AgSc2InTe4 (Cmcm) by r²SCAN+rVV10 -> Re(ε) at 633 nm 18, ε2 at 633 nm 17
Ca2Pt3GaSi4 (P-4m2) by r2SCAN meta-GGA -> Re(ε) at 633 nm -6.8, ε2 at 633 nm 12
MnNi3 (P63/mmc) by r2SCAN meta-GGA -> Re(ε) at 633 nm -2.1, ε2 at 633 nm 25
Zr3Rh2PdZn3 (P-62m) by r2SCAN meta-GGA -> Re(ε) at 633 nm 2.9, ε2 at 633 nm 20
CuZnSn (F-43m) by r2SCAN meta-GGA -> Re(ε) at 633 nm 0.60, ε2 at 633 nm 13
Ag4Sn3Te8 (R-3m) by r²SCAN+rVV10 -> Re(ε) at 633 nm 9.5, ε2 at 633 nm 6.7
MnCoB (Fmmm) by r2SCAN meta-GGA -> Re(ε) at 633 nm 4.6, ε2 at 633 nm 23
LaMg2In2 (I4/mmm) by r2SCAN meta-GGA -> Re(ε) at 633 nm -2.5, ε2 at 633 nm 20
YCu2In (P63/mmc) by r2SCAN meta-GGA -> Re(ε) at 633 nm 3.0, ε2 at 633 nm 9.4
Ca2Ag3In2 (C2/m) by r2SCAN meta-GGA -> Re(ε) at 633 nm -14, ε2 at 633 nm 13
TiCo4Zn (F-43m) by r2SCAN meta-GGA -> Re(ε) at 633 nm -5.0, ε2 at 633 nm 25
Pd3RhSe8 (R-3m) by r²SCAN+rVV10 -> Re(ε) at 633 nm 6.0, ε2 at 633 nm 21
Au5In3 (Cmcm) by r2SCAN meta-GGA -> Re(ε) at 633 nm -26, ε2 at 633 nm 20
BaIr4Ge6 (I-42m) by r2SCAN meta-GGA -> Re(ε) at 633 nm 17, ε2 at 633 nm 17
Pd2Pt5In (Pbam) by r2SCAN meta-GGA -> Re(ε) at 633 nm -15, ε2 at 633 nm 22
Co6Ge2C (P4/mmm) by r2SCAN meta-GGA -> Re(ε) at 633 nm 3.6, ε2 at 633 nm 23